Computed values

- aqueous NbO(OH)2-ONbO(OH)2 + OH⁻ reaction (Nb–O cleavage, Nb2O5 cluster model), 1 M etchant, +3 explicit H2O, hydrolytic cleavage: r2SCAN-D4/SMD//B3LYP-D4 (remark: this method missed its lab check; rough, as its top isn't a saddle; the metal has fewer neighbors than in many solids, so may react far more easily than its film; the metal may hold too few waters; ωB97M-V's barriers on metals are below measured ones; forms with a further bridge, which can be much lower, were left out) largest free energy barrier at 25 °C measured from the reactants or any preceding minimum 28.3 kJ mol⁻¹, log10(k_Eyring/s⁻¹) per bond at 25 °C with 1 mol/L etchant 7.8
- combined attack of HF and H3O⁺ on a HfF3-OHf(OH)3 cluster representing HfO2 with Hf–O bond rupture in aqueous medium, 3 more waters included explicitly, 1 mol dm⁻³ etchant with its components already associated, metal first takes up the new ligand: r2SCAN-D4/SMD//B3LYP-D4 (remark: this method missed its lab check; the metal has fewer neighbors than in many solids, so may react far more easily than its film; the metal may hold too few waters; ωB97M-V's barriers on metals are below measured ones; forms with a further bridge, which can be much lower, were left out) largest free energy barrier at 25 °C measured from the reactants or any preceding minimum 43.6 kJ mol⁻¹, common logarithm of the transition-state theory (TST) rate per bond per second with 1 molar pre-associated etchant at 25 °C 5.2
- aqueous Sn(OH)3-OSn(OH)3 + OH⁻ reaction (Sn–O cleavage, SnO2 cluster model), 1 M etchant, +4 explicit H2O, hydrolytic cleavage: r2SCAN-D4/SMD//B3LYP-D4 (remark: this method missed its lab check; the metal has fewer neighbors than in many solids, so may react far more easily than its film; the metal may hold too few waters; ωB97M-V's barriers on metals are below measured ones; forms with a further bridge, which can be much lower, were left out) largest free energy barrier at 25 °C measured from the reactants or any preceding minimum 46.8 kJ mol⁻¹, log10(k_Eyring/s⁻¹) per bond at 25 °C with 1 mol/L etchant 4.6
- reaction of the F⁻ anion with In(NH2)2(NH3)–NHIn(NH2)2(NH3) (model compound for InN) that cleaves the In–N linkage in water, plus 3 explicit H2O, etchant conc. 1 M, route beginning with attachment of the incoming group to the metal: LC-ωPBE-D3(BJ)/SMD//B3LYP-D4 (remark: this method missed its lab check; the metal has fewer neighbors than in many solids, so may react far more easily than its film; the metal may hold too few waters; ωB97M-V's barriers on metals are below measured ones; forms with a further bridge, which can be much lower, were left out) largest free energy barrier at 25 °C measured from the reactants or any preceding minimum 51.0 kJ mol⁻¹, log10(k_Eyring/s⁻¹) per bond at 25 °C with 1 mol/L etchant 3.9
- Si–Si bond rupture in aqueous medium with OH⁻ as the etching species (silicon represented by the cluster Si(SiH3)(OH)2–SiH3), 6 extra explicit H2O, [etchant] = 1 M, associative pathway: r2SCAN-D4/SMD//B3LYP-D4 (remark: this method missed its lab check) largest free energy barrier at 25 °C measured from the reactants or any preceding minimum 56.7 kJ mol⁻¹, log10(k_Eyring/s⁻¹) per bond at 25 °C with 1 mol/L etchant 2.9
- oxidation of the Ge-Ge bond in the GeH2(OH)-GeH3 cluster (a model for germanium) by H2O2 in the presence of F⁻ in aqueous medium, 3 additional explicit water molecules, 1 M preassociated etchant, single-step oxidation: ωB97M-V/C-PCM//B3LYP-D4 (remark: this method missed its lab check; ωB97M-V's barriers for Ge and SiGe are far above those from measured etch rates) largest free energy barrier at 25 °C measured from the reactants or any preceding minimum 118.3 kJ mol⁻¹, common logarithm of the transition-state theory (TST) rate per bond per second with 1 molar pre-associated etchant at 25 °C -7.9
- HCl-mediated Ge–O bond cleavage in Ge(GeH3)3–OGeH3 in water, a cluster model of germanium's native oxide, 3 more waters included explicitly, 1 mol dm⁻³ etchant with its components already associated, proceeds associatively: PBE0-D3(BJ)/SMD//B3LYP-D4 (remark: this method missed its lab check; rough, as its top isn't a saddle) largest free energy barrier at 25 °C measured from the reactants or any preceding minimum 32.6 kJ mol⁻¹, common logarithm of the transition-state theory (TST) rate per bond per second with 1 molar pre-associated etchant at 25 °C 7.1
- aqueous cleavage of the Si-O bond of Si(OCH3)2(CH=CH2)-OCH3 by acid hydrolysis with H3O⁺, 3 additional explicit water molecules, 1 M etchant, associative pathway, not the lowest path found: PBE0-D3(BJ)/SMD//B3LYP-D4 (remark: this method missed its lab check; probably too high, as the hydronium must stay beside the bond) largest free energy barrier at 25 °C measured from the reactants or any preceding minimum 83.1 kJ mol⁻¹